Computed values

amorphous InGaZnO4, O atom (bonded to 2 In and 1 Ga; 2.67 Å from the defect) at interstitial H (charge -1; as a hydroxyl; nearest metals Zn at 2.6 Å, Zn at 2.7 Å, In at 2.7 Å, Ga at 3.1 Å and Ga at 3.3 Å) by LAK on r²SCAN geometries (remark: such values missed their lab check; a learned potential made the glass; metals trap two of the electrons, and in HSE06 such forms are almost never as stable as charge +1; includes a lasting rearrangement of the glass) → ¹⁷O C_Q 4.94 MHz